Calculated properties

Q: What does r2SCAN+D3(BJ) give for SeO₂ in P4₂/mbc, #135 (shear strain of +0.75% between the [110] and [001] directions)?
A: The mean distance to the closest neighbouring atom is 1.687 Å, the shortest Se nearest-neighbour distance is 1.629 Å and the maximum distance from Se to its first-shell neighbors is 1.805 Å.

Q: What does DFT (r2SCAN) give for AgCd₂Ga intermetallic in R3m, #160 (at the lattice parameters of AgZn₂Ga)?
A: The mean distance to the closest neighbouring atom is 2.723 Å and the mean distance d_avg of the 12 nearest atoms from the Cd site is 2.824 Å.

Q: What does DFT (r2SCAN) give for barium lanthanum tin oxide (BaLaSn₂O₆) in Fm3̄m, #225 (at the lattice parameters of BaLaAl₂O₆)?
A: The mean distance to the closest neighbouring atom is 2.083 Å and the mean distance d_avg of the 6 nearest atoms from the Sn site is 1.924 Å.

Q: What does DFT (r2SCAN) give for tungsten titanium silicide (WTiSi₂) in P4mm, #99 (at the lattice parameters of WMoSi₂)?
A: The mean distance to the closest neighbouring atom is 2.605 Å and the mean distance d_avg of the 14 nearest atoms from the Ti site is 2.833 Å.

Q: What does DFT-PBEsol give for SiC in Imm2, #44 (+2.25% equibiaxial strain in (010), other strain components zero)?
A: The mean distance to the closest neighbouring atom is 1.772 Å, the shortest Si nearest-neighbour distance is 1.937 Å and the maximum distance from Si to its first-shell neighbors is 1.964 Å.

Task: estimate the hybrid DFT (HSE06) result for Al₄SbP₃ in P2₁, #4 (at the lattice parameters of Al₄SbAs₃).
Answer: mean distance to the closest neighbouring atom 2.409 Å and mean distance d_avg of the 4 nearest atoms from the P site 2.483 Å

Task: estimate the DFT-PBEsol result for LiSeSbS in Pm, #6 (at the lattice parameters of LiSeAsS).
Answer: mean distance to the closest neighbouring atom 2.513 Å and mean radius of the first coordination shell around the antimony site 2.391 Å

Q: What does DFT (r2SCAN) give for lanthanum copper telluride (LaCuTe) in P4/nmm, #129 (at the lattice parameters of LaAuTe)?
A: The mean distance to the closest neighbouring atom is 3.197 Å and the mean distance d_avg of the 8 nearest atoms from the Cu site is 3.168 Å.